| Compound | Symmetry | System | Method | Remark | Result |
|---|---|---|---|---|---|
| MgO (magnesium oxide) | Fm-3m | (001) plane strained biaxially by +2.4%, remaining dimensions unchanged | LDA | - | conduction-band effective mass 0.33 mₑ |
| Zn3MgSSe3 | Pm | biaxially strained by -2% in the (001) plane | MS2 | - | theoretical band gap E_g 1.99 eV |
| HfScH4 | R-3m | - | r²SCAN | - | average DOS within approximately ±0.2 eV of the Fermi level 0.184 states/eV per atom |
| AlGa2As3 | P3m1 | biaxially strained by -2.4% in the (10-10) plane | GGA-PBE | - | frequency of the lowest Γ-point optical mode (negative values denote imaginary frequencies) 51.43 cm^-1 |
| Al2InSc4N7 | R3m | -0.75% strain applied along the [1-100] axis | GGA-PBE | - | strain-induced change in total energy 0.664 meV per atom; uniaxial stress (tension positive) -2.485 GPa |
| K3Bi (potassium bismuthide) | Fm-3m | at p = 2 GPa | r²SCAN | doubtful | directionally averaged hole effective mass (harmonic mean) 0.509 mₑ |
| Al3CuPt | P3m1 | biaxially strained by +1% in the (0001) plane | PET-OMAD-S (machine-learned potential) | - | V/N 15.5 A^3/atom |
| beta-gallium(III) selenide | - | biaxially strained by -1.5% in the (100) plane | GGA-PBE | - | strain-induced change in total energy 3.237 meV per atom; mean in-plane stress σ_∥ (positive = tensile) -1.173 GPa |